DFT results

Crystal  Space group  Case  Theory  Remark  Result
Ti  #65  +3% biaxial strain in the (10-10) plane  PW91  -  density of states within about 0.4 eV of the Fermi level 1.242 states/eV per atom
PbSn3O8  #65  (010) surface plane, 10.3 Å thick layer  PBE+D3(BJ)  doubtful: it includes the strain energy of another functional's geometry  surface energy 1.18 J/m²
TiTaC2  #166  S_C, 12.5% S-doped  PBEsol  -  density of states within about 0.4 eV of the Fermi level 0.294 states/eV per atom
CsCl-type RuSi  #221  Sn_Si, 1 of 16 replaced  LDA  doubtful: it includes the strain energy of another functional's geometry  substitution energy 2.16 eV